Computed values

formula	space group	system	functional	result
rhombohedral antimony triiodide(0001) surface	-	top layer 3 I, then 2 Sb, from the bulk band edges	r2SCAN+rVV10	conduction band minimum below the vacuum level 3.91 eV
Zr5Ni4Al(110) surface	P4/m, #83	top layer half a layer of ZrAl, then Zr	r2SCAN	γ_avg 2.15 J/m2; mean surface stress (fxx + fyy)/2 (tension positive) 1.5 N/m